{"compound": "ordered NaBeAs0.5P0.5", "space_group": "Imma, no. 74", "method": "MACE-MPA-0 (machine-learned potential)", "mean atomic volume [Å3/atom]": 16.7}
{"compound": "CaTiV2O8", "space_group": "I-4m2, no. 119", "method": "hybrid DFT (HSE06)", "theoretical Eg^dir [eV]": 3.119}
{"compound": "α-B", "method": "r2SCAN+D4", "static εr": 9.2, "experiment": "B (phase not stated): static permittivity 13 (at 0.5 MHz)"}
{"compound": "zinc-blende CdS", "system": "-0.5% uniaxial deformation along [001]", "method": "LAK", "strain energy [meV per atom]": 0.053, "uniaxial stress σ (positive in tension) [GPa]": -0.107}
{"compound": "CrS", "space_group": "P63/mmc", "method": "HSEsol", "remark": "not the ground state", "magnetization M [Bohr magnetons per atom]": 2.00}
{"compound": "In3AuP4", "space_group": "I-42m", "method": "PET-OMAD-S (machine-learned potential)", "lowest optical-branch frequency at the BZ center (negative for an imaginary mode) [cm-1]": 51.48}
{"compound": "Ra3SrTe4", "space_group": "Cmmm, no. 65", "method": "PET-MAD-S 1.6 (machine-learned potential)", "mean atomic volume [Å3/atom]": 45.4}
{"compound": "SnSi11", "space_group": "P-4m2", "method": "DFT (PBEsol)", "theoretical band-gap energy [eV]": 0.18}